When the reaction in which GeH(OH) inserts into the bond between H3C and SiH3 is calculated with CCSD(T) at the basis limit, the insertion barrier is 124.08 kJ/mol, the reaction energy is -89.76 kJ/mol and the singlet-triplet gap of the attacker is 193.75 kJ/mol.
When S_Ge on the film side of the a-Ti0.50(Si,Ge)0.50/Si0.5Ge0.5 contact (wide sample 3, site 3, neighbors: 4 Ti + 3 Si) is calculated with HSE06+SOC, the segregation energy from the bulk is -2.30 eV and the shift of the electron barrier is -0.047 eV.
When the calcium diffusion step along an O-Si⁴⁺-O unit in +2.0%-strained amorphous SiO2 (structure A, around site 125, 156° and 133° Si-O-Si bridges) is calculated with r²SCAN (CP2K, on a learned potential's structure), the formation energy relative to the atom in crystalline Si is -1.67 eV.
We ran r²SCAN (our DFT code, unrelaxed) on B substituting for Si in atomic layer 1 of the interface between amorphous Zr0.50Si0.50 and Si (site 2, coordinated by 1 Zr and 3 Si, sample 3) and found that its segregation energy from the bulk is -0.41 eV and its shift of the electron barrier is 0.197 eV.
When O/Pt(111) is calculated with BEEF-vdW (VASP, free layers: 2, k points: 12, layers: 4), the O adsorption energy at 1/4 ML is -0.94 eV and the change in work function at 1/4 ML is 0.16 eV.
We ran HSE06 (our DFT code) on oxygen on a monolayer of Al on Ag on Au(111) at +2% strain and found that its O adsorption energy from 1/2 to 1 ML is -5.86 eV.
When O_ads on Pd(111) (O2 dose 10 L, dosing temperature 450 K) is calculated with r²SCAN (VASP), the adsorption energy of the last O atoms is -1.59 eV and the mean O adsorption energy is -1.60 eV.
We ran r²SCAN (our DFT code, on a learned potential's structure, mesh ang: 32) on the S-doped Cu Σ27(115) grain boundary (compact substitutional site) and found that its segregation energy per defect is -0.51 eV.
We ran HSE06 (VASP, unrelaxed, k points: 4) on P in a void on the film side of the a-Ti0.50Si0.50/Si interface (sample 23, site 2, coordinated by 3 Ti and 5 Si) and found that its segregation energy from the bulk is 2.29 eV and its shift of the electron barrier is 0.013 eV.
We ran r²SCAN (our DFT code, on a learned potential's structure, coarse mesh) on a Σ3(111) grain boundary in Mo with O for its roomy atom, in a 2-fold cell and found that its segregation energy per defect is -2.02 eV and its boundary energy is 1.21 J/m².
We ran r²SCAN (VASP, relaxed) on Se in a void on the film side of the a-Hf0.50Si0.50/Si interface (sample 4, site 3, coordinated by 2 Hf and 5 Si) and found that its segregation energy from the bulk is -0.38 eV, its shift of the electron barrier is -0.043 eV and its volume added by the dopant is 13.5 Å³.
We ran PET-MAD (a learned potential) on B hopping along Si³⁺-O-Si⁴⁺ at a Si(001)/SiO2 interface, model B (across 25: Si-O-Si 153°) with charge +1 and found that its migration barrier is 1.82 eV.